{"compound": "monolayer boron phosphide on a polar monolayer of α-In2Se3-type Ga2Se3", "system": "2×2 on √3×√3 cells, rotated by 30°, the polar layer strained to fit, the polar layer's dipole away from boron phosphide, which lies on its sixfold side", "method": "rev-vdW-DF2", "remark": "not checked against measurements", "voltage of the top-side vacuum with respect to the bottom-side vacuum [V]": -0.890}